At the DFT-r2SCAN level, HgAgPS4 (I-4, tetragonal) shows a hole eff. mass (directional harmonic avg.) of 0.663 m_0. At the HSE06+D3 level, C2H6Se6 (P2_1/c, monoclinic) shows a V/N of 21 Å³/atom. At the BLYP level, FePt2Zn intermetallic (P4/mmm, tetragonal) shows a DOS within ~0.2 eV of EF of 0.461 states/eV per atom, a mean magnitude of the group velocity on the Fermi surface of 5.696 10⁵ m/s, a spin polarization P close to the Fermi level of -40.89 % and a maximum local spin moment of 3.002 μB. At the DFT-PBEsol level, Mg2Y6N (Fm-3m) (remark: without LO-TO splitting) shows an ω_max(Γ) of 343 cm-1. At the DFT-r2SCAN level, Al4GaAs2Sb3 (I-4m2, tetragonal) shows an E_form of -0.3 eV per atom. In experiments on unstrained CuGaTe2 (chalcopyrite, I-42d), the band gap is 1.18 eV. At the B1WC level, chalcopyrite copper gallium ditelluride (I-42d, tetragonal) (-0.5% uniaxial strain along [110]) shows a computed band gap of 1.3 eV. According to PBEsol+DMFT, RuNi3Cu3 intermetallic (I4mm, tetragonal) has a maximum PM-phase persistent d-shell moment of 0.296 μB, a largest instantaneous d-shell moment m_inst of 1.579 μB and a quasi-particle mass in units of the bare band mass of 1.933. According to DFT-HSE06, magnesium zinc mercury telluride (Mg2ZnHgTe4) (Pm, monoclinic) has a lattice parameter along the a axis of 6.415 Å, a cell parameter along the b axis of 4.526 Å, a c-axis length of 9.052 Å, a calculated density of 5.212 g/cm^3 and an average nearest-neighbor distance ⟨dNN⟩ of 2.733 Å. At the DFT-HSE06 level, thallium nickel chloride (Tl2NiCl5) (I4mm, tetragonal) shows a V/N of 30 Å³/atom. At the DFT-r2SCAN level, Rb2AsSiH (P2_1/m, monoclinic) shows a hole eff. mass (directional harmonic avg.) of 0.561 m_0, a Voigt–Reuss–Hill shear modulus of 7.96 GPa, a Young's modulus (Voigt–Reuss–Hill average) of 21.43 GPa, a ν (Hill average) of 0.346 and a polycrystalline P-wave velocity of 3.204 km s⁻¹. According to DFT-PBEsol, ζ-Ta4C3 (R-3m, rhombohedral) has a single-crystal elastic constant C33 of 545.0 GPa, a single-crystal elastic constant C44 of 171.6 GPa, a ν (Hill average) of 0.249, a polycrystalline P-wave velocity of 6.065 km s⁻¹, a polycrystalline transverse sound velocity of 3.507 km s⁻¹ and a Debye temperature from elastic constants of 504.9 K. According to PBEsol+D3(BJ), SbGaO2S (P4mm, tetragonal) has an electron effective mass of 0.29 m_0. At the PBEsol+D3(BJ) level, Zn5PbS4Te2 (R3, rhombohedral) shows a V/N of 23 Å³/atom. According to DFT-r2SCAN, C10H20MgO12 (P-1, triclinic) (at 1 GPa) has an electron effective mass of 2.01 m_0. According to rev-vdW-DF2, Ge5S6 (R-3m, rhombohedral) has a computed band gap of 0.0 eV. At the r2SCAN+D3(BJ) level, titanium selenide (TiSe5) (Cmcm, orthorhombic) shows a RI at 589 nm of 2.537, a RI at 193 nm of 1.080 and an imaginary part of the refractive index at 193 nm of 1.480.